Computed values

Calculations on C15 ZrZn2 in Fd-3m with optB88-vdW yield a density of states within about 0.2 eV of the Fermi level of 1.272 states/eV per atom.

With PBEsol, we obtain for LiLaSnP₂ in Pmmm a density of states within about 0.2 eV of the Fermi level of 0.293 states/eV per atom.

Calculations on V₂SnGeH₂ in Pmm2 with r²SCAN yield a density of states within about 0.2 eV of the Fermi level of 0.462 states/eV per atom.

With PW91, we obtain for MnCoNi₂ in Pmmm ((001)-plane biaxial strain: -2.4%) (remark: not the ground state) a density of states within about 0.2 eV of the Fermi level of 1.282 states/eV per atom, a mean Fermi velocity of 2.014 10⁵ m/s, a spin polarisation near the Fermi level of 7.18 % and a largest spin moment on one atom of 2.418 μB.

With r²SCAN, we obtain for TiCo₂Al in P4/mmm a density of states within about 0.2 eV of the Fermi level of 0.715 states/eV per atom and a mean Fermi velocity of 2.795 10⁵ m/s.

With PBE+rVV10L, we obtain for IrPdNi₂Si₂Ge₂ in Pm a density of states within about 0.2 eV of the Fermi level of 0.300 states/eV per atom.

Calculations on CSi3 in P3m1 (-1.2% uniaxial strain along [0001]) with GFN1-xTB (tight binding) yield a density of states within about 0.2 eV of the Fermi level of 0.036 states/eV per atom, an energy relative to the unstrained cell of 1.789 meV/atom and a uniaxial stress, positive in tension of -2.979 GPa.

Calculations on Pd2HgCoO4 in C2/m with LDA yield a density of states within about 0.2 eV of the Fermi level of 0.481 states/eV per atom.

With PBEsol, we obtain for Pd₂CoNiSn₂Si₂ in Pm (using the Pd₂CoNiGe₂Si₂ cell parameters) a density of states within about 0.2 eV of the Fermi level of 0.238 states/eV per atom.

Calculations on L12 Ni₃Pt in Pm-3m with LDA yield a density of states within about 0.2 eV of the Fermi level of 1.793 states/eV per atom, a spin polarisation near the Fermi level of -53.11 % and a largest spin moment on one atom of 0.566 μB.

With WC, we obtain for Cr₃MnTe₄ in P2/m a density of states within about 0.2 eV of the Fermi level of 0.619 states/eV per atom, a spin polarisation near the Fermi level of 16.47 % and a largest spin moment on one atom of 3.628 μB.

With PBE, we obtain for Be₅Hf in P6/mmm (+3% shear, axes [1-100] and [0001]) a density of states within about 0.2 eV of the Fermi level of 0.230 states/eV per atom, an energy relative to the unstrained cell of 4.622 meV/atom and a shear stress of 4.843 GPa.